First-principles data

We ran r²SCAN on an O atom (bonded to 2 In and 1 Zn; 3.26 Å from the defect) at an O vacancy (charge 0; the missing O was bonded to 1 In, 1 Ga and 2 Zn; nearest metals Ga at 1.6 Å, Zn at 1.9 Å, Zn at 2.5 Å, In at 2.5 Å and Ga at 3.5 Å) in amorphous InGaZnO4 quenched at 3 K/ps (remark: not checked against measurements; a learned potential made the glass; with the core hole its sign may differ) and found that its initial-state contribution to the O 1s binding energy shift from the average over O atoms in the defect-free film is -0.45 eV and its O 1s binding energy shift in the initial-state approximation, relative to the same atom without the defect is -0.01 eV. We ran r²SCAN-D4//ωB97X-D3(BJ) on the gas-phase dissociative electron attachment e⁻ + SiMe3(CF3) → SiMe3 + CF3⁻ (remark: not checked against measurements) and found that its thermochemical onset at 0 K is 2.19 eV. When an O atom (bonded to 2 In and 2 Zn; 3.88 Å from the defect) at interstitial H (charge -1; as a hydroxyl; nearest metals Zn at 2.4 Å, Zn at 2.4 Å, In at 2.7 Å, In at 2.7 Å and Ga at 2.7 Å) in amorphous In-Ga-Zn oxide (In:Ga:Zn = 5:1:3) is calculated with r²SCAN (remark: such values missed their lab check; a learned potential made the glass; it may ionize in a larger cell; metals trap two of the electrons, and in HSE06 such forms are almost never as stable as charge +1), the C_Q (e²qQ/h) of ¹⁷O is -2.21 MHz and the quadrupole asymmetry parameter η is 0.62. We ran r²SCAN on W at the Hf position (WHf) in HfO2 in Pca2_1 (ground-state configuration in each charge state) (remark: not checked against measurements) and found that its V_rel (q = +2, E_F = VBM) is -3.9 Å^3, its relaxation volume in charge state +2 with the Fermi level at the conduction band minimum is -0.3 Å^3, its sensitivity of the defect formation energy to biaxial tensile strain in the (001) plane, charge state +2, electron chemical potential at the VBM is 53 meV/% and its linear coefficient of E_f(ε) for uniaxial stress in the [100] direction, ε > 0 in tension, charge state +2, ε_F at the VBM is -39 meV/%.